DFT results

| compound | space group | theory | result |
|---|---|---|---|
| Ca6SeTe2S3 | C2, monoclinic | DFT (r2SCAN) | mass per unit volume 3.461 g cm⁻³; average distance from each atom to its closest neighbor 2.889 Å; lattice constant a 7.353 Å; b-axis length 12.70 Å; lattice constant c 7.351 Å; conventional unit cell angle β 110.3 ° |
| CaBiO2Br | P21/m, monoclinic | DFT (PBEsol) | mass per unit volume 6.202 g cm⁻³; average distance from each atom to its closest neighbor 2.463 Å; avg. distance from Br to its 22 NNs 3.685 Å |